r2SCAN+rVV10 predicts that the reaction Se-Se + H2 → Se-H + H-Se of one molecule with one Se-Se bond in GeSe2 in the amorphous state (at one 2.35 Å bond picked as typical, with the attacked Se bonded to 1 Se and 1 Ge, and the leaving Se to 1 Se and 1 Ge at an angle of 94° to the bond, in the product) (remark: a learned potential made the glass) has a distance from the attacked Se to the leaving Se of 3.54 Å, a distance from the attacked Se to the molecule's attacking H of 1.48 Å, a distance from the molecule's attacking H to the transferred H of 4.49 Å and a distance from the leaving Se to the transferred H of 1.48 Å.
r2SCAN+rVV10 predicts that the reaction Se-Se + H2 → Se-H + H-Se of one molecule with one Se-Se bond in amorphous As2Se3 (at one 2.36 Å bond picked as typical, with the attacked Se bonded to 1 Se and 1 As, and the leaving Se to 1 Se and 1 As at an angle of 97° to the bond, in the product) (remark: a learned potential made the glass) has a distance from the attacked Se to the leaving Se of 3.30 Å, a distance from the attacked Se to the molecule's attacking H of 1.49 Å, a distance from the molecule's attacking H to the transferred H of 4.42 Å and a distance from the leaving Se to the transferred H of 1.49 Å.